Compound  Space group  System  Theory  Remark  Result
RhCuAl$_{4}$  #97  Au at the Rh position (Au$_{\mathrm{Rh}}$), 1 of 4 replaced  PBEsol  -  N(E) within ~0.4 eV of E$_{F}$ 0.390 states/eV per atom
ordered Ga$_{0.5}$In$_{0.5}$P  #12  As at the P position (As$_{\mathrm{P}}$), 1 of 18 replaced  LDA  -  N(E) within ~0.4 eV of E$_{F}$ 0.475 states/eV per atom
WRu3O8  R-3  F substituting for O (next to 3 Ru), 12.5% F  PBE  -  N(E) within ~0.4 eV of E$_{F}$ 0.560 states/eV per atom
inverse Heusler Mn$_{2}$RuSi  #216  -  PBEsol  doubtful  N(E) within ~0.4 eV of E$_{F}$ 0.473 states/eV per atom; largest local magnetic moment (spin contribution) 2.462 μB
MoSi2-type HfPd$_{2}$  -  Au at the Pd position (Au$_{\mathrm{Pd}}$), 1 of 18 replaced  r2SCAN  -  N(E) within ~0.4 eV of E$_{F}$ 0.466 states/eV per atom
C14 TaFe$_{2}$  -  Ru at the Fe position (Ru$_{\mathrm{Fe}}$) (site 2 of 2), 12.5% Ru doping  r2SCAN  -  N(E) within ~0.4 eV of E$_{F}$ 0.934 states/eV per atom; DOS spin polarization near E$_{F}$ 16.83 %; cell spin magnetic moment 15.88 μB; largest local magnetic moment (spin contribution) 2.528 μB
TaSiCSn  Pmm2  neutral Ta vacancy, 32-atom cell  PBE  -  N(E) within ~0.4 eV of E$_{F}$ 0.509 states/eV per atom
Hf$_{2}$ZrBC$_{2}$  #156  Ti at the Zr position (Ti$_{\mathrm{Zr}}$), 1 of 4 replaced  PBE  -  N(E) within ~0.4 eV of E$_{F}$ 0.256 states/eV per atom
B2 ScRu  Pm-3m  -  r2SCAN  -  N(E) within ~0.4 eV of E$_{F}$ 0.778 states/eV per atom
Hf$_{5}$WMo$_{2}$N$_{8}$  #6  -  rVV10  -  N(E) within ~0.4 eV of E$_{F}$ 0.292 states/eV per atom
GaAl$_{5}$N$_{3}$As$_{3}$  #156  neutral N self-interstitial (N$_{\mathrm{i}}$), 48 atoms/cell  r2SCAN+rVV10  -  N(E) within ~0.4 eV of E$_{F}$ 0.134 states/eV per atom
TaCo$_{2}$Al  #123  -  RPBE  -  N(E) within ~0.4 eV of E$_{F}$ 0.721 states/eV per atom